bare 4H-SiC(11-20), O atom (in OH; bonded to H, and to Si of the surface) of reacted H2O (split into OH (on Si) and H (on C)), surface coverage 0.93 nm⁻² / r2SCAN ΔSCF on r2SCAN+rVV10 geometries (remark: other products may be lower) / core-level O 1s binding energy (from the vacuum level of the adsorbate-free surface, calibrated to one measured line): 536.54 eV
interstitial H in amorphous In-Si oxide (In:Si = 14:1), 152-atom sample no. 5 / DD-PBE0 + transition-state theory with r2SCAN prefactors (remark: a learned potential made the glass; the activation energy is too high, to judge by measurements on In-Ga-Zn oxides) / log10 of the defect's diffusivity in cm²/s (charge +1, at 100 °C): -19.4 / log10 of the defect's diffusivity in cm²/s (charge +1, at 200 °C): -15.7 / log10 of the defect's diffusivity in cm²/s (charge +1, at 300 °C): -13.2 / log10 of the defect's diffusivity in cm²/s (charge +1, at 400 °C): -11.5
W diffusion along the coincident-site Rh(111)/TaN(0001) heterointerface (Ta-terminated, WC-type TaN), commensurate 16:13 interface supercell, rotated 13.9°, TaN strained 1.5%/1.5% / r2SCAN (remark: this method missed its lab check; an idealized interface; metastable, as the host can rebuild around the defect) / activation energy including any defect formation (along [-101]): 3.70 eV / activation energy including any defect formation (along [1-21]): 3.70 eV / activation energy in the easiest direction minus the bulk's: -0.47 eV / activation energy in the easiest direction minus the bulk's, plus the segregation energy: -0.25 eV
amorphous multicomponent oxide with In, Ga and Zn cations in a mole ratio of 5:1:3, Zn atom (bonded to 5 O; to 4 O without the defect; 1.55 Å from the defect) at an O vacancy with one H 3.7 Å away (charge +1; as H on metal; the missing O was bonded to 3 In and 1 Zn; the metals nearest to the vacant site are Zn at 1.6 Å, In at 2.1 Å, In at 2.6 Å, Zn at 3.0 Å and In at 3.0 Å) / r2SCAN (remark: not checked against measurements; a learned potential made the glass; without the cell's charged background, about 0.2 eV higher per unit of positive charge; with the core hole its sign may differ) / initial-state Zn 1s binding-energy shift (relative to its element's mean in the defect-free film): -0.32 eV / initial-state Zn 1s binding-energy shift (relative to the same atom without the defect): -0.19 eV